First-principles data

1. tetragonal CuAuPt2 (P4mm, #99): DFT (PBEsol) mean density of states in a window of roughly ±0.2 eV centred on EF 0.889 states/eV per atom, ⟨vF⟩ 4.013 10⁵ m/s, G_VRH 64.77 GPa, Hill Young's modulus EH 177.3 GPa, second-order elastic constant C11 356.5 GPa, second-order elastic constant C12 145.4 GPa
2. Al2B2P3Sb (R3m): PET-OMAD-S (machine-learned potential) second-order elastic constant C44 43.35 GPa, ν_VRH 0.265, Vickers hardness (empirical model) 8.155 GPa, aggregate compressional wave velocity VP 7.000 km/s, vt (polycrystal) 3.959 km/s, Debye temperature ΘD from the average sound velocity 505.0 K
3. triclinic ZnCdI3Br (P1, #1): r2SCAN+D3(BJ) E_form -0.96 eV per atom
4. rhombohedral In2Te (R-3m, #166), at p = 8 GPa: HISS+SOC theoretical band gap Eg 0.00 eV
5. tetragonal AlInHf2C (P4/mmm, #123): DFT-LDA E_form -0.34 eV per atom
6. orthorhombic Pb2Hg2MgS5 (Imm2, #44): r2SCAN meta-GGA (remark: without LO-TO splitting) highest phonon wavenumber at q = 0 (without LO–TO splitting) 339 cm^-1
7. cubic Zr4N (Pm-3m, #221): DFT-LDA mean density of states in a window of roughly ±0.2 eV centred on EF 0.870 states/eV per atom
8. Li2CdCl2Br2 (Cmmm): HSE06 hybrid DFT theoretical minimum vertical band gap 4.487 eV, G_VRH 8.69 GPa, Hill Young's modulus EH 23.12 GPa, ν_VRH 0.331, aggregate compressional wave velocity VP 3.058 km/s, vt (polycrystal) 1.537 km/s
9. cubic RhGe2 (Fm-3m, #225): HSE06 hybrid DFT cell volume per atom 16.8 Å³/atom
10. orthorhombic Y2GeO5 (Cmc21, #36), +2% biaxial (001) strain at constant perpendicular cell length: DFT (PBEsol) wavenumber of the lowest-lying optical phonon at the Brillouin zone centre (negative if imaginary) 84.66 cm^-1, ε∞ (isotropic average) 4.036, n∞ (orientational average) 2.009 [lab value: unstrained Y2GeO5 (phase not stated): refractive index 1.848]
11. monoclinic Zn6S5Te (Cm, #8), under uniaxial strain of +1% in the [010] direction: Stillinger-Weber (force field) cell volume per atom 21.5 Å³/atom
12. tetragonal Ta2TiZrSi2 (P4mm, #99): HSE06 hybrid DFT mean density of states in a window of roughly ±0.4 eV centred on EF 0.345 states/eV per atom, ΔH_mix relative to ZrTaSi (P4/nmm) and TiTaSi (P4/nmm) 14.80 meV atom⁻¹
13. rhombohedral Mn3CrMo2 (R-3m, #166), -0.5% (0001) biaxial strain: r2SCAN meta-GGA a 4.714 Å, lattice parameter c 11.46 Å, density ρ 9.229 g/cm³, mean nearest-neighbor separation 2.476 Å, shortest center-to-vertex distance in the Cr coordination polyhedron 2.346 Å, maximum first-shell bond length around chromium 2.346 Å
14. triclinic ReLi2Br2Cl4 (P-1, #2): r2SCAN+rVV10 (remark: not the ground state) cell volume per atom 22.8 Å³/atom
15. orthorhombic Al3Ir3ZrHf2Mg3 (Imm2, #44): PET-OMAD-S (machine-learned potential) cell volume per atom 16.3 Å³/atom
16. orthorhombic Al2GaN3 (Imm2, #44), under uniaxial strain of +1.5% in the [001] direction: MACE-MPA-0 (machine-learned potential) cell volume per atom 11.0 Å³/atom
17. tetragonal TaYAs (I4/mmm, #139), +2.25% (001) biaxial strain: r2SCAN meta-GGA mean density of states in a window of roughly ±0.2 eV centred on EF 0.586 states/eV per atom, E(ε) − E(0) 16.77 meV atom⁻¹, direction-averaged in-plane stress σip (positive for tension) 5.510 GPa
18. tetragonal CrPb2O4 (I4/mmm, #139), using the Ba2CrO4 cell parameters: PBEsol+SOC mean density of states in a window of roughly ±0.2 eV centred on EF 0.425 states/eV per atom, largest atomic spin magnetic moment 1.947 μB, maximum on-site orbital magnetic moment (absolute value) 0.005 μB
19. YPt3Ge (P4mm): DFT (PBEsol) mean density of states in a window of roughly ±0.2 eV centred on EF 0.419 states/eV per atom, G_VRH 52.14 GPa, Hill Young's modulus EH 138.1 GPa, second-order elastic constant C11 207.1 GPa, second-order elastic constant C12 101.3 GPa, second-order elastic constant C13 88.42 GPa
20. Sr2SH2 (P-3m1): r2SCAN meta-GGA effective mass of electrons 0.61 m_e
21. tetragonal CuAgHf2 (P4mm, #99): TM cell volume per atom 17.7 Å³/atom
22. trigonal CsSiO6I (P312, #149): PBE0+SOC second-order elastic constant C33 72.88 GPa, second-order elastic constant C44 12.70 GPa, ν_VRH 0.290, aggregate compressional wave velocity VP 4.992 km/s, vt (polycrystal) 2.715 km/s, Debye temperature ΘD from the average sound velocity 358.9 K
23. rock-salt ZnO (Fm-3m), -0.75% uniaxial strain along [001]: SCAN+rVV10 E(ε) − E(0) 0.234 meV atom⁻¹, applied uniaxial stress (σ > 0 for tension) -0.980 GPa
24. cubic Zn2AuSc (Fm-3m, #225): DFT (PBEsol) cell volume per atom 15.7 Å³/atom
25. rhombohedral CoLuH6 (R-3m, #166): r2SCAN0 theoretical band gap Eg 3.21 eV
26. monoclinic Al4CuIr (C2/m, #12): r2SCAN meta-GGA e-ph coupling constant 0.352, average distance an electron travels between collisions at 300 K 9.910 nm
27. Na2CdSiSe2Te2 (C2): SevenNet-0+D3(BJ) (machine-learned potential) bulk modulus B0 24 GPa
28. Zr4Ta4Se3S (I4mm): HSE06+D3(BJ) theoretical band gap Eg 0.00 eV
29. cubic Be4Se3O (P-43m, #215), using the Be4S3O cell parameters: DFT (PBEsol) static k value 8.6
30. rhombohedral ordered CdS0.2Se0.8 (R3m, #160): DD-RSH-CAM theoretical band gap Eg 1.90 eV
31. cubic SnV3N (Pm-3m, #221): HSE06 hybrid DFT mean density of states in a window of roughly ±0.2 eV centred on EF 0.611 states/eV per atom, G_VRH 96.39 GPa, Hill Young's modulus EH 253.1 GPa, second-order elastic constant C11 392.3 GPa, second-order elastic constant C12 142.3 GPa, second-order elastic constant C44 80.95 GPa
32. cubic GaNiMo2 (F-43m, #216): PET-OMat-S (machine-learned potential) cell volume per atom 14.4 Å³/atom